Computed values

CaO2SeZr (P4/mmm) by MACE-MPA-0 (machine-learned potential) (remark: without LO-TO splitting) => highest zone-center phonon 423 cm-1
cubic CaO3Ti by DFT-PBEsol (remark: without LO-TO splitting) => highest zone-center phonon 590 cm-1
CsPbSnCl5 (Fmmm) by MACE-MPA-0 (machine-learned potential) (remark: without LO-TO splitting) => highest zone-center phonon 236 cm-1
GeHfN8Si4 (F-43m) by GFN1-xTB (tight binding) (remark: without LO-TO splitting) => highest zone-center phonon 868 cm-1